Computed values

- HNTh (space group P4_2/mmc, no. 131), (100) facet: r²SCAN+rVV10 surface energy γ 1.27 J/m²
- PdPtAg intermetallic (space group Imm2, no. 44), (012) facet: DFT (r2SCAN) surface energy γ 1.42 J/m²
- Br2F6Na3Ta (space group P-1, no. 2), (001) facet: r²SCAN+rVV10 surface energy γ 0.18 J/m²
- ThSi2 (thorium disilicide) (space group P6/mmm, no. 191), (10-10) facet: DFT-PBE surface energy γ 0.97 J/m²
- calcium platinum silicide (CaPtSi) (space group I4_1md, no. 109), (112) facet: DFT (r2SCAN) surface energy γ 1.09 J/m²
- scandium tantalum nitride (ScTaN2) (space group P6_3/mmc, no. 194), (10-12) facet: DFT-PBE surface energy γ 2.26 J/m²
- PdPtBe2 intermetallic (space group Fm-3m, no. 225), (110) facet: DFT-PBE surface energy γ 1.65 J/m²
- BiSCl (bismuth sulfochloride) (space group Pnma, no. 62), (100) facet: r²SCAN+rVV10 surface energy γ 0.22 J/m²
- barium thorium nitride (BaTh2N3) (space group P-3m1, no. 164), (01-12) facet: DFT-PBE surface energy γ 0.70 J/m²
- Pa3O4N2Br (space group R-3m), (0001) surface: DFT-PBE surface energy γ 0.24 J/m²
- niobium platinum germanide (NbPtGe) (space group Pnma, no. 62), (001) facet: DFT (r2SCAN) surface energy γ 1.87 J/m²
- CsPt4Al4 intermetallic (space group I4/m, no. 87), (110) facet: DFT (r2SCAN) surface energy γ 0.50 J/m²
- L12 PbPd3, (111) facet: r²SCAN+rVV10 surface energy γ 1.42 J/m²
- lithium copper germanide (Li2Cu3Ge) (space group R-3m, no. 166), (01-12) facet: DFT (r2SCAN) surface energy γ 1.06 J/m²
- CsAu5Sn4 intermetallic (space group P-3m1, no. 164), (0001) facet: DFT-PBE (remark: perhaps lowered by a distortion) surface energy γ 0.27 J/m²
- calcium dysprosium silicide (Ca2DySi3) (space group Cmcm, no. 63), (010) facet: DFT (r2SCAN) surface energy γ 0.55 J/m²
- Na3PtAu11Pb3 (space group P3m1), (0001) surface, another cut: DFT (r2SCAN) surface energy γ 0.77 J/m²
- palladium lead hydride (Pd3PbH) (space group Pm-3m, no. 221), (110) facet: r²SCAN+rVV10 surface energy γ 1.05 J/m²
- SSeZr (space group C2/m, no. 12), (20-1) facet: r²SCAN+rVV10 surface energy γ 0.28 J/m²
- strontium nickel antimonide (SrNi2Sb2) (space group I4/mmm, no. 139), (105) facet, treated as non-magnetic: r²SCAN+rVV10 surface energy γ 0.82 J/m²
- Ge2PdSeTe3 (space group R-3m, no. 166), (0001) facet: DFT (r2SCAN) surface energy γ 0.04 J/m²
- AcPt2Sn2 intermetallic (space group I4/mmm, no. 139), (100) facet: DFT (r2SCAN) surface energy γ 0.96 J/m²
- CsHSSi (space group P2_1/m, no. 11), (001) facet: r²SCAN+rVV10 surface energy γ 0.20 J/m²
- hexagonal gallium telluride (space group P6_3/mmc, no. 194), (0001) facet: r²SCAN+rVV10 surface energy γ 0.12 J/m²